r2SCAN+rVV10 gives C₁₀H₁₀MnN₈O₆ (P-1, triclinic) an average phonon frequency of the Mn atoms of 174 cm⁻¹, an average phonon frequency of the C atoms of 928 cm⁻¹, an average phonon frequency of the O atoms of 465 cm⁻¹, an average phonon frequency of the N atoms of 761 cm⁻¹ and an average phonon frequency of the H atoms of 1671 cm⁻¹.
r2SCAN gives TiGe (Cmcm, orthorhombic) a (1/ρ)(dρ/dT) at 300 K of 0.38 % per K, a ρ(77 K) of 4.7 μΩ·cm, an electrical resistivity ρ at 300 K of a 8 nm wire oriented along the most favourable of the three axes of 53 μΩ·cm, a current-weighted carrier mean free path ℓ (300 K) of 6.4 nm, a Drude lifetime τD at T = 300 K of 16 fs and an electronic thermal conductivity κe at 300 K estimated using the Wiedemann-Franz law of 19 W m-1 K-1.
r2SCAN gives MAX-phase Zr₂InN a one-dimensional r.m.s. amplitude of vibration of zirconium atoms at 0 K of 0.033 Å, a one-dimensional r.m.s. amplitude of vibration of indium atoms at 0 K of 0.039 Å and a one-dimensional r.m.s. amplitude of vibration of nitrogen atoms at 0 K of 0.053 Å.
r2SCAN gives La₂WN₄ (Fddd, orthorhombic) an εs of 20.9.
r2SCAN+U predicts that Cr₂(SO₄)₃ (R-3, rhombohedral) has a phonon free energy at 50 K of 99 meV per atom, a phonon free energy at 100 K of 98 meV per atom, a phonon free energy at 200 K of 91 meV per atom, a phonon free energy at 298 K of 79 meV per atom, a phonon free energy at 600 K of 10 meV per atom and a phonon free energy at 1000 K of -131 meV per atom.
r2SCAN gives Zr5Ga2C3 (R-3m) an rms vibrational amplitude of zirconium in the c direction at 298 K of 0.060 Å, an rms vibrational amplitude of zirconium in a direction perpendicular to c at 298 K of 0.054 Å, an rms vibrational amplitude of gallium in the c direction at 298 K of 0.063 Å, an rms vibrational amplitude of gallium in a direction perpendicular to c at 298 K of 0.160 Å, an rms vibrational amplitude of carbon in the c direction at 298 K of 0.071 Å and an rms vibrational amplitude of carbon in a direction perpendicular to c at 298 K of 0.062 Å.
r2SCAN predicts that Ca₂YAgS₄ (P2/m, monoclinic) has an rms vibrational amplitude of Y in the a direction at 298 K of 0.085 Å, an rms vibrational amplitude of Y in the b direction at 298 K of 0.083 Å, an rms vibrational amplitude of yttrium in the c direction at 298 K of 0.099 Å, an rms vibrational amplitude of S in the a direction at 298 K of 0.092 Å, an rms vibrational amplitude of S in the b direction at 298 K of 0.093 Å and an rms vibrational amplitude of sulfur in the c direction at 298 K of 0.093 Å.
r2SCAN predicts that NaHgF₃ (P2₁3, cubic) has a specific heat cv at 298 K of 0.407 J/g·K.